| compound | system | method | remark | E_a from the adsorbed reactant [eV] |
|---|---|---|---|---|
| the reaction SiHI* → SiI* + H* on Si-terminated NbSi2(10-12) | - | r²SCAN+rVV10//rev-vdW-DF2 | the same calculation in rev-vdW-DF2 missed its lab check | 0.03 |
| reaction Ru(Me-amd)(CO)* → Ru(Me-amd)* + CO* on Ru(0001) | Me-amd: N,N'-dimethylacetamidinate | rev-vdW-DF2 | this method missed its lab check; close to its periodic image, so may depend on the cell's size | 0.29 |
| Ti(NH3)F2(a) → Ti(NH3)F(a) + F(a) on TiN(100)-N/Ti | - | RPBE//rev-vdW-DF2 | the top lies below the separated reactants or products | 1.21 |
| reaction Al(Me-amd)(CH3)* → Al(CH3)* + Me-amd* on Ni(111) | Me-amd: N,N'-dimethylacetamidinate | optB88-vdW//rev-vdW-DF2 | the same calculation in rev-vdW-DF2 missed its lab check | 0.48 |
| CHC* → CH* + C* on Al-terminated γ-TiAl(110) | - | r²SCAN+rVV10//rev-vdW-DF2 | the same calculation in rev-vdW-DF2 missed its lab check; the slab's lower magnetic state isn't used | 0.98 |
| the reaction CHCCHCHC* → CHCHC* + CHC* on N-terminated ε-TaN(10-11) | - | rev-vdW-DF2 | this method missed its lab check; the barrier may be far too high, as the path may not begin at the reactant's lowest pose | 1.23 |
| dissociation of adsorbed PF into adsorbed F and P on Co/Si-terminated CoSi(100) | - | r²SCAN+rVV10//rev-vdW-DF2 | the same calculation in rev-vdW-DF2 missed its lab check; the slab's lower magnetic state isn't used | 0.23 |
| the reaction TiF4* → TiF3* + F* on Si-terminated C54-TiSi2(111) precovered with 17.6 Ti per nm² | 1.36 nm² cell | optB88-vdW//rev-vdW-DF2 | the same calculation in rev-vdW-DF2 missed its lab check on clean surfaces' barriers; the program warned about an electronic state; the saddle has no imaginary mode on a rigid slab | 0.10 |